[PBEsol] α-cristobalite SiO2(101) with 4.9 single silanols per nm², band of the Mo-O stretch of O bonded to Mo and Si (mixed with the Si-O stretch of O bonded to Mo and Si; one mode per cell) at the reacting site before the step O-MoCl4* + SiH4 → O-MoHCl3* + SiH3Cl (earlier: MoCl5 binds at O-H and loses Cl as HCl), 1.6 nm² cell (remark: not checked against measurements): infrared intensity (per cell, field normal to the surface) = 370 km/mol